{"formula": "CuAu-I ordered In0.5Ga0.5As", "sg": "P-4m2", "case": "Au_i diffusion, an ordered alloy, path: the lowest for long-range travel within one plane, charge +1", "xc": "PBEsol", "remark": "not checked against measurements", "diffusion barrier [eV]": 0.32}
{"formula": "hydroxylated bixbyite In2O3(111), with 3.4 bridging OH per nm²", "case": "Zn atom (in HOZn; bonded to O, and to 2 O of the surface) of the adsorbed product of the step O-ZnEt* + H2O → O-Zn(OH)* + C2H6 (earlier: ZnEt2 binds at O-H and loses Et as C2H6), coverage 0.56 per nm²", "xc": "r2SCAN+rVV10", "remark": "the product may have lower forms", "length of the Zn–O bond [Å]": 1.82, "Zn–O bond length to the surface [Å]": 1.91, "vertical position with respect to the top non-H surface atom prior to adsorption [Å]": 1.3}
{"formula": "decomposition of surface-bound AlCl3 to surface-bound AlCl2 and Cl on Ir(111) with 4.8 coadsorbed AlCl per nm²", "case": "1.03 nm² cell", "xc": "rev-vdW-DF2", "length of the breaking Al-Cl bond in the transition state [Å]": 2.97, "transition-state imaginary-mode wavenumber with immobile slab atoms, sign dropped [cm-1]": 123, "total net Bader charge of the adsorbed species in the TS geometry [e]": 0.12, "ZPE(TS) − ZPE(reactant state) [eV]": -0.02}
{"formula": "Sb_i in amorphous Ni50Ta50", "case": "relaxed from the largest voids, mean over sites", "xc": "r2SCAN", "remark": "not checked against measurements; a learned potential made the glass; other atoms move most in some hops", "solution energy at the saddle point of the lowest-barrier hop, relative to bulk Sb [eV]": 2.58}